Compound  Space group  Functional  Density of electronic states at εF [per eV per atom]
orthorhombic MnAg2Zn4  Cmmm  r2SCAN  0.34
tetragonal CaPdP  I41md  r2SCAN  0.33